DFT results

Task: estimate the DFT (r2SCAN) result for GdMnFeO5 (space group Pbam).
Answer: formation enthalpy -2.54 eV/atom

Q: What does r²SCAN+U give for Fe2GaLiO8Rh2 (space group P4_32_12)?
A: The formation enthalpy is -1.60 eV/atom.

Q: What does hybrid DFT (HSE06) give for ordered In0.75Ga0.25N (space group Cm)?
A: The formation enthalpy is -0.04 eV/atom.

Q: What does DFT (r2SCAN) give for Ca3YMg2C6P4 (space group P3m1)?
A: The formation enthalpy is -0.81 eV/atom.

Task: estimate the DFT (PBEsol) result for C3Tc2Zr2 (space group C2/m).
Answer: formation enthalpy -0.57 eV/atom

Q: What does r²SCAN+U give for MgNi2O4 (space group I4_1/amd)?
A: The formation enthalpy is -1.56 eV/atom.

Task: estimate the DFT (r2SCAN) result for AgScO2 (space group R-3m).
Answer: formation enthalpy -2.38 eV/atom

Task: estimate the DFT (r2SCAN) result for CsRbTe3Zr (space group P2_1/c).
Answer: formation enthalpy -1.26 eV/atom

Q: What does r²SCAN+U give for infinite-layer SrCuO2 (space group P4/mmm)?
A: The formation enthalpy is -1.98 eV/atom.

Task: estimate the hybrid DFT (HSE06) result for BaSrAlTaO6 (space group F-43m).
Answer: formation enthalpy -3.13 eV/atom

Q: What does DFT (r2SCAN) give for AlTa2O6 (space group P42/mnm)?
A: The formation enthalpy is -3.07 eV/atom.

Task: estimate the DFT (r2SCAN) result for GeIY (space group P-3m1).
Answer: formation enthalpy -1.11 eV/atom

Task: estimate the r²SCAN+rVV10 result for Li4Ca(O2)3 (space group P-6c2).
Answer: formation enthalpy -1.63 eV/atom

Task: estimate the DFT (r2SCAN) result for B4BaBe4O21Si4Sr2 (space group Pmn2_1).
Answer: formation enthalpy -3.00 eV/atom

Task: estimate the DFT (r2SCAN) result for Mg6NaS6Se2Tl (space group Fm-3m).
Answer: formation enthalpy -1.34 eV/atom

Task: estimate the DFT (r2SCAN) result for MoO4Pd2 (space group C2/c).
Answer: formation enthalpy -1.31 eV/atom

Q: What does r²SCAN0 give for B2Ba2CdO6 (space group Ccce)?
A: The formation enthalpy is -2.64 eV/atom.

Task: estimate the r²SCAN+rVV10 result for lithium indium ditelluride (space group Pna2_1).
Answer: formation enthalpy -0.74 eV/atom

Q: What does hybrid DFT (HSE06) give for calcium dicarbide (space group Pa-3)?
A: The formation enthalpy is 0.05 eV/atom.
As measured, CaC2 (I4/mmm) has a formation enthalpy of -62.7 kJ/mol (298 K).

Q: What does DFT (r2SCAN) give for Ag5In12Sn (space group I422)?
A: The formation enthalpy is -0.01 eV/atom.

Task: estimate the rev-vdW-DF2 result for HfInS2 (space group P6_3/mmc).
Answer: formation enthalpy -1.16 eV/atom

Q: What does DFT (PBEsol) give for barium ditelluride (space group I4/mmm)?
A: The formation enthalpy is -1.09 eV/atom.

Q: What does r²SCAN+rVV10 give for Sb6SeTe2 (space group R-3m)?
A: The formation enthalpy is -0.09 eV/atom.

Task: estimate the r²SCAN+rVV10 result for Au2BiSbSr4 (space group P4/mmm).
Answer: formation enthalpy -1.02 eV/atom

Q: What does DFT (r2SCAN) give for TlSe-type In0.5Ga0.5Se?
A: The formation enthalpy is -0.59 eV/atom.

Task: estimate the DFT (r2SCAN) result for Al2CS (space group I-42d).
Answer: formation enthalpy -0.72 eV/atom

Task: estimate the DFT (r2SCAN) result for CdGa4N4O (space group Imm2) (non-spin-polarized).
Answer: formation enthalpy -0.71 eV/atom

Task: estimate the DFT (r2SCAN) result for AlB8V3 (space group P-6m2).
Answer: formation enthalpy -0.53 eV/atom

Q: What does DFT (r2SCAN) give for B6C6Mg2Na (space group P-31m)?
A: The formation enthalpy is -0.11 eV/atom.

Task: estimate the optB86b-vdW result for Po2Te (space group P-3m1).
Answer: formation enthalpy 0.00 eV/atom

Task: estimate the DFT (r2SCAN) result for Al4Sr (space group I4/mmm).
Answer: formation enthalpy -0.26 eV/atom

Q: What does r²SCAN+U give for Fe5O12Ti2W (space group P1)?
A: The formation enthalpy is -2.18 eV/atom.